Calculated properties

crystal; symmetry; functional; remark; result
delafossite silver indium oxide; -; OFR2; doubtful; hole mass (harmonic mean over directions) 1.242 m_e
Sr2Sb2O2Se3; C2/m; r2SCAN; -; "hole mass (harmonic mean over directions) 0.359 m_e; median energy of the optical transitions 3.028 eV"